LDA predicts that Nb₂TaCN₂ in C2 (remark: doubtful: the k-mesh, or the interpolation on it, may be too coarse) has an average DOS within approximately ±0.2 eV of the Fermi level of 0.423 states/eV per atom.

In the lab, TiSi (Pnma) shows a Young's modulus of 214.84 GPa. r²SCAN gives B27 titanium monosilicide an average DOS within approximately ±0.2 eV of the Fermi level of 0.277 states/eV per atom, a G_VRH of 106.7 GPa, an aggregate Young's modulus Y (VRH) of 260.4 GPa, a Poisson's ratio ν_H in the Hill approximation of 0.220, a longitudinal wave velocity of the polycrystalline aggregate of 8.341 km/s and a transverse sound velocity v_t of the polycrystalline aggregate of 4.997 km/s.

PBEsol+SOC predicts that CsCl-type ZnAu has an average DOS within approximately ±0.2 eV of the Fermi level of 0.238 states/eV per atom and an avg. Fermi velocity v_F of 14.86 10⁵ m/s.

GGA-PBE gives B2 CuY an average DOS within approximately ±0.2 eV of the Fermi level of 0.601 states/eV per atom, an avg. Fermi velocity v_F of 5.691 10⁵ m/s, a Drude plasma energy ħω_p averaged over directions of 5.070 eV and a directionally averaged resistivity–mean free path product of 11.54 10⁻¹⁶ Ω m².

revPBE gives the Cu-Au-Ni-Ga compound CuAuNiGa in F-43m an average DOS within approximately ±0.2 eV of the Fermi level of 0.458 states/eV per atom and an avg. Fermi velocity v_F of 7.630 10⁵ m/s.

GGA-PBE predicts that the Co-Cu-Al compound CoCuAl₄ in P4/mmm has an average DOS within approximately ±0.2 eV of the Fermi level of 0.495 states/eV per atom.

GGA-PBEsol predicts that PbSiGe₆ in Amm2 ([010] axis strained uniaxially by -1.6%) (remark: doubtful: the k-mesh, or the interpolation on it, may be too coarse) has an average DOS within approximately ±0.2 eV of the Fermi level of 0.065 states/eV per atom.

GGA-PBE predicts that the Ag-In-Sn compound Ag₆InSn in Pmm2 has an average DOS within approximately ±0.2 eV of the Fermi level of 0.321 states/eV per atom.

GGA-PBE gives the Mo-Rh compound MoRh₉ in P-6m2 an average DOS within approximately ±0.2 eV of the Fermi level of 1.394 states/eV per atom.

r²SCAN gives the Mn-Pt-Ni compound Mn₂PtNi in Pmmm an average DOS within approximately ±0.2 eV of the Fermi level of 0.281 states/eV per atom, an avg. Fermi velocity v_F of 7.308 10⁵ m/s, a spin polarization around the Fermi energy of -2.99 % and a maximum atom-resolved spin moment of 3.902 μ_B.

LDA gives MnNiP in P-62m an average DOS within approximately ±0.2 eV of the Fermi level of 0.665 states/eV per atom, a spin polarization around the Fermi energy of -61.61 % and a maximum atom-resolved spin moment of 2.214 μ_B.

RPBE predicts that the Ni-Cu compound NiCu in P-6m2 (remark: doubtful) has an average DOS within approximately ±0.2 eV of the Fermi level of 0.838 states/eV per atom.

GGA-PBEsol predicts that the Cu-Au compound Cu₃Au₅ in I4/mmm ([110] axis strained uniaxially by -0.8%) has an average DOS within approximately ±0.2 eV of the Fermi level of 0.285 states/eV per atom, an E_strained − E_unstrained of 0.229 meV per atom and a uniaxial tensile stress (negative in compression) of -0.533 GPa.

GGA-PBE gives the Rh-Al compound RhAl₃ in Pm-3m ([111] axis strained uniaxially by +2%) an average DOS within approximately ±0.2 eV of the Fermi level of 0.324 states/eV per atom, an avg. Fermi velocity v_F of 6.145 10⁵ m/s, an E_strained − E_unstrained of 1.841 meV per atom and a uniaxial tensile stress (negative in compression) of 1.914 GPa.

GGA-PBEsol predicts that CaSi2 in Fm-3m has an average DOS within approximately ±0.2 eV of the Fermi level of 0.435 states/eV per atom, an avg. Fermi velocity v_F of 6.103 10⁵ m/s and an energy difference ΔE with respect to the R-3m phase of 869.3 meV per atom.

rSCAN predicts that Au in Im-3m (remark: doubtful) has an average DOS within approximately ±0.2 eV of the Fermi level of 0.271 states/eV per atom.

GGA-PBEsol predicts that the Ti-W-Cu-Ni compound TiWCu₃Ni₃ in Pmm2 has an average DOS within approximately ±0.2 eV of the Fermi level of 0.865 states/eV per atom.

GGA-PBEsol predicts that the V-Cr-Co compound VCr₅Co₄ in P4/mmm has an average DOS within approximately ±0.2 eV of the Fermi level of 0.929 states/eV per atom, a spin polarization around the Fermi energy of 53.90 % and a maximum atom-resolved spin moment of 1.662 μ_B.

GGA-PBE gives ordered Ta₀.₄Nb₀.₆N in P-6m2 (+2.4% (0001) biaxial strain, out-of-plane dimension fixed) (remark: doubtful) an average DOS within approximately ±0.2 eV of the Fermi level of 0.090 states/eV per atom.

r2SCAN+D3(BJ) predicts that AgAl in Cmmm has an average DOS within approximately ±0.2 eV of the Fermi level of 0.249 states/eV per atom and an avg. Fermi velocity v_F of 10.93 10⁵ m/s.

GGA-PBEsol gives Mo₂Ti₂CN in Imm2 (-1.6% (100) biaxial strain) an average DOS within approximately ±0.2 eV of the Fermi level of 0.760 states/eV per atom, an E_strained − E_unstrained of 10.64 meV per atom and an average in-plane normal stress (+ tensile, − compressive) of -8.791 GPa.

GGA-PBEsol predicts that Co₂Si (dicobalt silicide) in P-62m (at 5 gigapascals) has an average DOS within approximately ±0.2 eV of the Fermi level of 0.896 states/eV per atom, a spin polarization around the Fermi energy of -43.91 % and a maximum atom-resolved spin moment of 1.009 μ_B.

GGA-PBEsol gives Nb₃HfSi₃Ge in Pm an average DOS within approximately ±0.2 eV of the Fermi level of 0.553 states/eV per atom.

TPSS predicts that the Al-W-Mo compound AlW₂Mo₃ in Pm (+1% (100) biaxial strain) has an average DOS within approximately ±0.2 eV of the Fermi level of 0.562 states/eV per atom.